We ran LDA on perovskite-phase SrTiO3 with Ba occupying 1 of the Sr sites in 4 formula units ((110) film clamped to the lattice of SrRuO3, space group Pmm2) (remark: not checked against measurements; functionals give different space groups; for one orientation of the dopants) and found that its strain energy relative to the stress-free cell is 1.6 meV per formula unit, its mean in-plane stress (positive if tensile) is -1.4 GPa and its imposed biaxial strain (positive if tensile) is -0.39 %.
We ran PBEsol on the Ruddlesden-Popper form of Sr3Hf2O7 ((001) film at 0% biaxial strain, space group Cmc21) (remark: not checked against measurements) and found that its strain energy relative to the stress-free cell is 0.0 meV per formula unit and its mean in-plane stress (positive if tensile) is 0.0 GPa.